Calculated properties

K2MgTe2 in Ibam, No. 72; r2SCAN+rVV10; V/N 36.9 Å³ per atom
KSrLaTe7 in Cmcm; rev-vdW-DF2; calculated VBM–CBM gap 0.00 eV